{"formula": "yttrium bismuth oxide YBiO₄", "sg": "I4₁/amd", "xc": "WC", "remark": "doubtful: it includes the strain energy of another functional's geometry", "heat of formation [eV per atom]": -1.9}
{"formula": "As₂InSe₄Cl", "sg": "C2/m", "xc": "PBEsol", "CBM effective mass [m_0]": 0.22}
{"formula": "hafnium iridium germanide HfIr₆Ge₆", "sg": "P6/mmm", "xc": "PBEsol", "frequency of the lowest Γ-point optical mode (negative values denote imaginary frequencies) [1/cm]": -115.2}
{"formula": "C₂₄H₁₂Cl₄N₄O₂S₈", "sg": "P1̄", "case": "at p = 2 GPa", "xc": "r2SCAN+D3(BJ)", "maximum first-shell bond length around oxygen [Å]": 1.254, "(V − V0)/V0 [%]": -9.141}
{"formula": "hafnium zirconium oxide HfZrO₄", "sg": "I4₁/a", "case": "(001) biaxial strain, ε = +1%", "xc": "PBEsol", "remark": "doubtful", "shortest Hf nearest-neighbour distance [Å]": 2.065, "maximum first-shell bond length around hafnium [Å]": 2.065}
{"formula": "C₁₄H₁₄F₂N₂OZn", "sg": "P1̄", "xc": "LDA", "remark": "doubtful: it includes the strain energy of another functional's geometry", "heat of formation [eV per atom]": -0.3}
{"formula": "MgMn2Hg2Te5", "sg": "Imm2", "xc": "PBEsol", "heat of formation [eV per atom]": -0.2}
{"formula": "CoPt2Cu2", "sg": "P-3m1", "case": "-1.2% uniaxial strain along [0001]", "xc": "PBEsol", "remark": "doubtful", "magnetocrystalline anisotropy K per atom (K > 0 for an easy axis) [meV atom⁻¹]": 0.055, "magnetocrystalline anisotropy constant K (K > 0 for an easy axis) [MJ/m³]": 0.684}
{"formula": "AlB2-type TiB₂", "sg": "P6/mmm", "case": "+1.2% [112̄0] uniaxial strain", "xc": "r²SCAN", "lattice parameter a [Å]": 3.032, "unit cell dimension c [Å]": 3.214, "mass density [g cm⁻³]": 4.480, "mean NN distance [Å]": 1.955, "shortest Ti nearest-neighbour distance [Å]": 2.372, "maximum first-shell bond length around titanium [Å]": 2.385, "experiment": "unstrained TiB2 (AlB2 type, P6/mmm): density 4.52 g/cm³ (X-ray density); unstrained TiB2 (P6/mmm): a = 3.03 Å"}
{"formula": "Pt₂CuAl₄ intermetallic", "sg": "C2/m", "case": "with the lattice vectors of Ni₂CuAl₄", "xc": "HSE06", "electronic density of states near the Fermi level (within about 0.2 eV) [states/eV per atom]": 0.233}
{"formula": "C₈H₄N₂S₂", "sg": "P2₁/c", "case": "at p = 3 GPa", "xc": "rVV10", "hole effective mass (harmonic mean over directions) [m_0]": 1.968}
{"formula": "SrGeF6", "sg": "Fm-3m", "xc": "HSE06", "ν (Hill average)": 0.326}